DFT results

1. titanium ditelluride, free-standing 2D crystal: MS2 density of states within about 0.2 eV of the Fermi level 0.412 states/eV per atom
2. α-tantalum hemicarbide [P-3m1], under biaxial strain of -1.5% in the (0001) plane, other dimensions fixed: revPBE (remark: doubtful: the k-mesh, or the interpolation on it, may be too coarse) density of states within about 0.2 eV of the Fermi level 0.231 states/eV per atom, mean Fermi velocity 4.140 10⁵ m/s